DFT results

Calculations on hole transport in ullmannite-type IrSbSe with r2SCAN + SOC yield a (PF/τ)_max (300 K) of 16 ×10¹⁰ W/(m K² s), a (PF/τ)_max (600 K) of 38 ×10¹⁰ W/(m K² s) and a (PF/τ)_max (900 K) of 51 ×10¹⁰ W/(m K² s).
With HSE06 + SOC, we obtain for hexagonal zirconium monoxide an intrinsic a-axis conductivity normalised by the relaxation time τ at room temperature of 5.1 ×10¹⁸ per Ω m s, an intrinsic a-axis conductivity normalised by the relaxation time τ at 600 K of 7.3 ×10¹⁸ per Ω m s, an intrinsic a-axis conductivity normalised by the relaxation time τ at 900 K of 9.7 ×10¹⁸ per Ω m s, an undoped conductivity σ along lattice vector c divided by scattering time τ at room temperature of 2.3 ×10¹⁸ per Ω m s, an undoped conductivity σ along lattice vector c divided by scattering time τ at 600 K of 3.7 ×10¹⁸ per Ω m s and an undoped conductivity σ along lattice vector c divided by scattering time τ at 900 K of 5.5 ×10¹⁸ per Ω m s.
With r2SCAN+U and HSE06, we obtain for AgZnNi2F8 (silver zinc nickel fluoride) (space group #12) a high-frequency dielectric constant of 2.71, an ε_ionic of 3.41, an index of refraction (n) of 1.65, a birefringence Δn of 0.139, a sub-gap reflectivity R of 0.060 and an electronic contribution to the polarizability of 12.6 Å³ per formula unit.
With r2SCAN+rVV10, we obtain for V3WSe8 (vanadium tungsten selenide) (space group #8) (at a temperature of 600 K) a frequency ω at which the normalized cumulative κ_L of 100 nm grains reaches 50% of 66 1/cm and a frequency ω at which the normalized cumulative κ_L of 100 nm grains reaches 90% of 116 1/cm.